Calculated properties

Within r²SCAN, Cu on Pd's site in Pd2Si (P-62m) (the lowest of the inequivalent sites) (remark: not checked against measurements) is found to have a Cu impurity formation energy, referenced to bulk Cu and bulk Pd of 0.87 eV.
Within r²SCAN, niobium(III) nitride (No. 225) (fully relaxed (110)[001] shear deformation) (remark: in r2SCAN the structure is unstable, or nearly so, even before it's strained) is found to have a normal strain ε$_n$ across the shear plane at γ = 1.4% of 0.0 %, a normal strain ε$_n$ across the shear plane at γ = 3.5% of 0.0 %, a normal strain ε$_n$ across the shear plane at γ = 7% of 0.2 %, a normal strain ε$_n$ across the shear plane at γ = 10.5% of 0.5 %, a normal strain ε$_n$ across the shear plane at γ = 14% of 0.6 % and a normal strain ε$_n$ across the shear plane at γ = 14.9% of 0.7 %.